First-principles data

Task: estimate the transition-state theory on r²SCAN+rVV10 result for the reaction Hf(NO3)4 → Hf(NO3)3* + NO3* at a full inhibitor layer of acetic acid (bound by AcOH + OH* → C2H3O2* + H2O; 6.7 per nm²) on a-HfO2 with a surface OH coverage of 6.7 per nm² (10 Pa gas pressure, 1.19 nm² cell) (remark: not checked against measurements; a higher saddle may lie on the way; a surface atom is drawn up, over an unknown barrier; no saddle was found; one patch of a glass that a learned potential made; the products lie above the transition state; with estimated vibrations).
Answer: log10 of the site-normalised forward rate (s⁻¹) at 250 °C, reverse step neglected -8.7